DFT results

r²SCAN predicts that P substituting for Si at the coincidence interface of tetragonal WSi2(110) with Ta-terminated WC-type TaN(0001) (one solute atom per 0.71 nm², matched at 4:9 surface cells, rotated by 0.2°, TaN strained by 3.1% and 2.3%) (remark: not checked against measurements; an idealized interface, with no sites tried inside the TaN; the host has moments that may be an artifact; the conductor would break within itself first) has a free surface segregation energy, bulk WSi₂ substitutional site → WSi₂ fracture surface (negative when surface-bound) of -0.64 eV.
r²SCAN predicts that an Si-site Ru substitution at the coincidence interface joining tetragonal WSi₂(110) to Si-terminated 3C-SiC(111) (0.71 nm² of interface per solute atom, surface cell ratio 4:9, relative rotation 0.2°, residual SiC strain -1.7% / -2.5%) (remark: not checked against measurements; an idealized interface, with no sites tried inside the SiC) has a free surface segregation energy, bulk WSi₂ substitutional site → WSi₂ fracture surface (negative when surface-bound) of -3.51 eV.